DFT results

* palmierite-type Ba3Nb2O8, Sc_Nb, 1-in-4 replacement: DFT (PBEsol) total magnetic moment per cell 2 μB, maximum spin magnetic moment on a single atom 0.467 μB
* TaNiB(001) slab in #63, 6.1 Å thick film: SG4 (remark: doubtful) density of states within about 0.2 eV of the Fermi energy 0.767 states/eV per atom
* carborundum in #156, Ge_C (site 1 of 5), 1-in-35 replacement: MACE-MPA-0 (machine-learned potential) substitution energy 4.36 eV
* La2RuPd in #225, neutral Pd_La, 32-atom supercell: WC density of states within about 0.4 eV of the Fermi energy 0.669 states/eV per atom
* Ca2Pd3AgAs4 in #115, neutral As_Ca, 40-site supercell, all Δμ = 0 relative to the elemental phases: PET-OMat-S (machine-learned potential) defect formation enthalpy ΔHf 3.67 eV
* TiPtS4 in #109: r2SCAN meta-GGA average volume per atom 19.1 Å^3/atom
* Ta2Pt4Ni3(001) slab in #12, 22.6 Å thick film: HISS density of states within about 0.2 eV of the Fermi energy 0.423 states/eV per atom
* T′-La2CuO4 in I4/mmm, Te substituting for Cu, 1 in 5: r2SCAN meta-GGA unit-cell parameter a 4.035 Å, unit-cell edge length c 12.66 Å, average of the 4 shortest interatomic distances from the doping site 2.176 Å, volume change per atom 2.496 %